DFT results

compound & space group & theory & result \\
\hline
VWFe$_4$ & P-3m1 & r2SCAN with spin–orbit coupling & local orbital moment on W for spin quantisation along the a axis -0.080 μB \\
Fe$_3$CoPt$_4$ & Pmma & r2SCAN with spin–orbit coupling & Co orbital magnetic moment (spin quantization axis along c) 0.068 μB; local orbital moment on Co for spin quantisation along the a axis 0.080 μB \\
ClFeMoO$_4$ & #129 & r2SCAN with spin–orbit coupling & Fe orbital magnetic moment (spin quantization axis along c) 0.009 μB; orbital moment μ$_L$ of Fe with magnetisation parallel to [110] 0.019 μB; orbital moment μ$_L$ of Cl with magnetisation parallel to [110] 0.006 μB \\
Sc$_5$Mg$_2$Co$_2$Pd & P4/mbm & r2SCAN with spin–orbit coupling & Co orbital magnetic moment (spin quantization axis along c) 0.026 μB \\
MnPd$_6$Sb & P4/mmm & r2SCAN with spin–orbit coupling & local orbital moment on Mn for spin quantisation along the a axis 0.017 μB; Mn orbital magnetic moment (spin quantization axis along c) 0.016 μB \\
Y$_2$Fe$_2$Si$_2$C & C2/m & r2SCAN with spin–orbit coupling & local orbital moment on Y with [1 0.20 0.51] as the spin quantisation axis 0.000 μB; local orbital moment on Fe with [1 0.20 0.51] as the spin quantisation axis 0.047 μB; local orbital moment on Y with [0.01 1 0.16] as the spin quantisation axis -0.003 μB; local orbital moment on Fe with [0.01 1 0.16] as the spin quantisation axis 0.028 μB \\
MoFeNi$_{14}$ & P4/mmm & r2SCAN with spin–orbit coupling & Mo orbital magnetic moment (spin quantization axis along c) 0.002 μB; Fe orbital magnetic moment (spin quantization axis along c) 0.054 μB; local orbital moment on Fe for spin quantisation along the a axis 0.052 μB \\
Sc5Fe2Au & I4/mcm & r2SCAN with spin–orbit coupling & Fe orbital magnetic moment (spin quantization axis along c) 0.039 μB; Au orbital magnetic moment (spin quantization axis along c) 0.019 μB; local orbital moment on Fe for spin quantisation along the a axis 0.049 μB; local orbital moment on Au for spin quantisation along the a axis 0.019 μB \\
Co$_2$In$_2$Ga & Immm & r2SCAN with spin–orbit coupling & local orbital moment on In for spin quantisation along the a axis -0.003 μB; local orbital moment on Ga for spin quantisation along the a axis 0.000 μB; In orbital magnetic moment (spin quantization axis along c) -0.003 μB; Ga orbital magnetic moment (spin quantization axis along c) -0.003 μB \\
Fe$_4$Co & C2/m & r2SCAN with spin–orbit coupling & orbital moment μ$_L$ of Co with magnetisation parallel to [302] 0.076 μB \\
V$_3$MnRu$_4$ & Pmmm & r2SCAN with spin–orbit coupling & local orbital moment on Mn for spin quantisation along the a axis 0.019 μB; Mn orbital magnetic moment (spin quantization axis along c) 0.018 μB \\
Zr$_2$TiAl$_3$ & P6$_3$/mmc & r2SCAN with spin–orbit coupling & Ti orbital magnetic moment (spin quantization axis along c) -0.018 μB; local orbital moment on Ti for spin quantisation along the a axis -0.020 μB \\
MnPt$_2$Ga$_2$ & Pmmn & r2SCAN with spin–orbit coupling & local orbital moment on Mn for spin quantisation along the a axis 0.020 μB; m$_{orb}$(Mn) for M ∥ b 0.021 μB \\
Mn2NiPd5 & I4/mmm & r2SCAN with spin–orbit coupling & Mn orbital magnetic moment (spin quantization axis along c) 0.012 μB; local orbital moment on Mn for spin quantisation along the a axis 0.011 μB \\
MgV$_2$O$_4$ & P-1 & r2SCAN with spin–orbit coupling & local orbital moment on V with [1 0.82 0.17] as the spin quantisation axis -0.037 μB; local orbital moment on V with [1 −0.55 −0.71] as the spin quantisation axis -0.032 μB \\
FePd$_4$Cu$_4$ & I4/mmm & r2SCAN with spin–orbit coupling & Fe orbital magnetic moment (spin quantization axis along c) 0.047 μB; Pd orbital magnetic moment (spin quantization axis along c) 0.021 μB; local orbital moment on Fe for spin quantisation along the a axis 0.046 μB \\